Calculations on a neutral Te vacancy defect (site 2 of 4) in HfSnS₂Te₂ (P3m1) (36-atom supercell) with optB88-vdW yield a DOS within ~0.4 eV of EF of 0.403 states/eV per atom.